Task: estimate the r2SCAN result for a neutral B vacancy (site 2 of 2) in La3B4 (space group No. 71) (35-atom supercell).
Answer: density of electronic states g(E) within roughly 0.4 eV on either side of the Fermi level 0.673 states/eV per atom

Task: estimate the PBEsol result for a neutral Ag vacancy in Mg4PdAg2Sn (space group No. 166) (32-atom supercell).
Answer: density of electronic states g(E) within roughly 0.4 eV on either side of the Fermi level 0.297 states/eV per atom

Q: What does WC give for substitutional Br on the O site in pyrite-type RuO2 (on 1 of 16 sublattice sites)?
A: The density of electronic states g(E) within roughly 0.4 eV on either side of the Fermi level is 0.543 states/eV per atom.

Q: What does PBEsol give for substitutional Mn on the Cr site (site 2 of 4) in Cr2Nb2C3Si (space group No. 156) (8.33% Mn doping) (remark: doubtful)?
A: The density of electronic states g(E) within roughly 0.4 eV on either side of the Fermi level is 0.652 states/eV per atom, the spin polarisation in the vicinity of the Fermi level is 15.09 %, the M_tot per cell is 9.864 μ_B and the largest single-site spin moment (m_max) is 2.075 μ_B.

Task: estimate the r²SCAN+SOC result for Ca3Pd2As4 (space group No. 12) (remark: doubtful).
Answer: density of electronic states g(E) within roughly 0.4 eV on either side of the Fermi level 0.323 states/eV per atom

Q: What does r²SCAN+rVV10 give for a neutral Ba vacancy (site 1 of 2) in Ba3LaSn2O9 (space group No. 164) (30-atom supercell)?
A: The density of electronic states g(E) within roughly 0.4 eV on either side of the Fermi level is 0.773 states/eV per atom.

Q: What does HSE06 give for CaLaAuGe (space group No. 216)?
A: The density of electronic states g(E) within roughly 0.4 eV on either side of the Fermi level is 0.226 states/eV per atom.

Task: estimate the BEEF-vdW result for a neutral Zn vacancy in Ni3Zn (space group No. 139) (32-atom supercell).
Answer: density of electronic states g(E) within roughly 0.4 eV on either side of the Fermi level 1.159 states/eV per atom, spin polarisation in the vicinity of the Fermi level -39.48 %, M_tot per cell 8.786 μ_B and largest single-site spin moment (m_max) 0.472 μ_B